First-principles data

[DFT-r2SCAN] Ti2Mo2C3 (R-3m): bulk modulus = 276 GPa